DFT results

compound & symmetry & method & result \\
\hline
Ag3RuO4 & P4122 & DFT-r2SCAN & convex hull distance ΔE_hull 16 meV per atom; cohesive energy of the solid 3.82 eV atom⁻¹; crystal density 7.60 g cm⁻³ \\
KH4F5 & I41/a & DFT-r2SCAN & maximum polar LO phonon wavenumber 3160 cm-1 \\
PrBi2O4Br & P4/mmm & r2SCAN + SOC & ni at 900 K 1e+16 cm^-3 \\
sulvanite Cu3NbS4 & P-43m & DFT-r2SCAN & maximum longitudinal piezoelectric modulus e 0.12 C/m2; longitudinal d_max 2.8 pC/N; largest shear component of the piezoelectric strain tensor 4.9 pC/N; magnitude of dh 0.0 pC/N; piezoelectric voltage constant g33 maximized over crystal orientation 49.5 mV m/N; largest squared electromechanical coupling coefficient for thickness vibration 0.3 % \\